AgZr₂As₄ (P4̄m2); hybrid DFT (HSE06); calculated band gap Eg 0.00 eV
AgBaAsO₄ (Cmcm); DFT (LDA); calculated band gap Eg 1.41 eV
BrF5 (Cmc21), at 1.5 GPa; HSE06+D3(BJ); calculated band gap Eg 5.60 eV
InGaS2 (R3m); HSE06+D3(BJ); calculated band gap Eg 1.94 eV